{"compound": "monoclinic Sb2Se", "space_group": "C2/m", "method": "r²SCAN+rVV10", "interband ε2 (0.5 eV)": 50, "interband ε2 (0.75 eV)": 38, "interband ε2 (1 eV)": 23, "interband ε2 (1.25 eV)": 20, "interband ε2 (1.5 eV)": 21, "interband ε2 (2 eV)": 17}